Task: estimate the DFT-LDA result for a (001)-oriented surface of PtRu2 [Immm] (8.3 Å film).
Answer: density of states within about 0.2 eV of the Fermi level 1.727 states/eV per atom

Task: estimate the r²SCAN+rVV10 result for a (11-20)-oriented surface of delafossite CoPtO2 (5.6 Å film).
Answer: density of states within about 0.2 eV of the Fermi level 0.369 states/eV per atom

Task: estimate the PBE+D3(BJ) result for a free-standing 2D crystal of TaZrS4 [P2/m] (2 layers).
Answer: density of states within about 0.2 eV of the Fermi level 0.352 states/eV per atom

Task: estimate the revPBE result for a (11-20)-oriented surface of Al2YGe2 [P-3m1] (8.5 Å film).
Answer: density of states within about 0.2 eV of the Fermi level 0.589 states/eV per atom

Task: estimate the DFT (PBEsol) result for a (100) slab of Sn (tin) (about 12 Å thick, with In for the outermost Sn) (remark: doubtful: the k-mesh, or the interpolation on it, may be too coarse).
Answer: density of states within about 0.2 eV of the Fermi level 0.541 states/eV per atom

Task: estimate the DFT (r2SCAN) result for a (001)-oriented surface of C54 titanium disilicide (10.6 Å film).
Answer: density of states within about 0.2 eV of the Fermi level 0.521 states/eV per atom

Task: estimate the r²SCAN+rVV10 result for a free-standing 2D crystal of SnNbS2Se2 [Pm] (2 layers).
Answer: density of states within about 0.2 eV of the Fermi level 0.371 states/eV per atom

Q: What does DFT (r2SCAN) give for a (0001)-oriented surface of hcp terbium [P63/mmc] (5.6 Å film)?
A: The density of states within about 0.2 eV of the Fermi level is 2.081 states/eV per atom, the spin polarisation near the Fermi level is -21.84 % and the largest spin moment on one atom is 6.113 μB.